Simulation summary

LiMoOsAl [F-43m, No. 216], (110)-oriented surface, 8.5 Å thick | r2SCAN | average nearest-neighbour interatomic distance: 2.544 Å | z_max − z_min of the slab's atomic positions: 8.414 Å | shortest interatomic contact: 2.469 Å
V2MnPd6 [C2/m, No. 12], (100)-oriented surface, 8.1 Å thick | PBEsol (remark: doubtful) | net magnetization: 0.07 μ_B/atom
HfTi2NbN4 [P4mm, No. 99], C_N (next to 1 Hf, 4 Nb and 1 Ti), 1 in every 16 substituted | r2SCAN+SOC | average DOS within approximately ±0.4 eV of the Fermi level: 0.398 states/eV per atom
V13Pd3 [Amm2, No. 38], Va_V× (site 1 of 7), supercell size: 32 atoms | optB88-vdW | average DOS within approximately ±0.4 eV of the Fermi level: 1.134 states/eV per atom
Sc2W2C3 [C2/m, No. 12] | PET-OMAD-S (machine-learned potential) | G_VRH: 116.3 GPa | aggregate Young's modulus Y (VRH): 283.6 GPa | Poisson's ratio (Voigt–Reuss–Hill average): 0.219 | polycrystalline longitudinal sound velocity: 5.887 km/s | transverse sound velocity vt of the polycrystalline aggregate: 3.530 km/s | Debye temperature derived from elastic moduli: 500.4 K
MgScPt [Pnma], (001) surface, 8.3 Å film | LDA | average DOS within approximately ±0.2 eV of the Fermi level: 0.741 states/eV per atom
Ca2PdPtAu2Al4 [Amm2] | HSE06 | calculated bandgap energy: 0.00 eV
V2CuGa [P21/m, No. 11] | HSE06 | average DOS within approximately ±0.4 eV of the Fermi level: 0.374 states/eV per atom
Ti4NbGa3 [I4/mcm, No. 140] | r2SCAN | cell volume per atom: 16.4 Å³/atom
Pt3Au [P4/mmm, No. 123] | r2SCAN | average DOS within approximately ±0.4 eV of the Fermi level: 1.179 states/eV per atom
CdNb2O6 [C2/m] | r2SCAN | formation energy from the elements: -2.64 eV atom⁻¹
Ga3As2Sb [P31m, No. 157] | PBEsol | cell volume per atom: 24.5 Å³/atom